TlAg2AsSe4 (space group I-42m) by r2SCAN+rVV10 → net magnetization 0.0 Bohr magnetons per atom
tetragonal LiVOF (space group P4/mmm) by r2SCAN → net magnetization 0.0 Bohr magnetons per atom
FeCr5S8 (space group C2/m) by r2SCAN → net magnetization 0.9 Bohr magnetons per atom
BaYbTe4 (space group P4/nbm) by PBE → net magnetization 0.0 Bohr magnetons per atom
orthorhombic CsCuF3 (space group Pbcn) by r2SCAN (remark: the magnetic order is undecided) → net magnetization 0.2 Bohr magnetons per atom
tetragonal Be4CrO5 (space group P4_2/mmc) by PBE+U → net magnetization 0.0 Bohr magnetons per atom
orthorhombic Ta3BN (space group Pnma) by r2SCAN → net magnetization 0.0 Bohr magnetons per atom
cubic OsTe2 (osmium ditelluride) (space group Pa-3) by r2SCAN+rVV10 → net magnetization 0.0 Bohr magnetons per atom
Ba2SiTe4 (space group P21/m) by PBE → net magnetization 0.0 Bohr magnetons per atom
tetragonal Rb2MgFeF6 (space group I4/mmm) by r2SCAN → net magnetization 0.0 Bohr magnetons per atom
monoclinic Zn3Ga2Te6 (space group C2) by r2SCAN → net magnetization 0.0 Bohr magnetons per atom
Hf7Ge3O20 (space group I41/a) by HSE06 → net magnetization 0.0 Bohr magnetons per atom
monoclinic KNaFe2AuO3 (space group C2) by r2SCAN → net magnetization 0.1 Bohr magnetons per atom
monoclinic YZrAs4 (space group P2_1/m) by r2SCAN → net magnetization 0.0 Bohr magnetons per atom
cubic Y3Pb (space group Pm-3m) by r2SCAN → net magnetization 0.6 Bohr magnetons per atom
monoclinic SrLaCoMnO6 (space group Cm) by r2SCAN+U → net magnetization 0.0 Bohr magnetons per atom
tetragonal Li2EuGeS4 (space group I-42m) by PBE → net magnetization 0.0 Bohr magnetons per atom
triclinic CoFeO2(OH)2 (space group P-1) by r2SCAN → net magnetization 0.0 Bohr magnetons per atom
rhombohedral Mn2CrRuO6 (space group R3) by r2SCAN+U → net magnetization 1.0 Bohr magnetons per atom
BaCoSiO4 (space group Cc) by PBEsol → net magnetization 0.0 Bohr magnetons per atom
rhombohedral NaRhS2 (space group R-3m) by PBE → net magnetization 0.0 Bohr magnetons per atom
orthorhombic Li2Cu2O3 (space group Immm) by r2SCAN → net magnetization 0.0 Bohr magnetons per atom
monoclinic Ra4Sr2Bi2O11 (space group C2) by r2SCAN → net magnetization 0.0 Bohr magnetons per atom
orthorhombic MnSO4 (manganese sulfate) (space group Pnma) by r2SCAN+U → net magnetization 0.0 Bohr magnetons per atom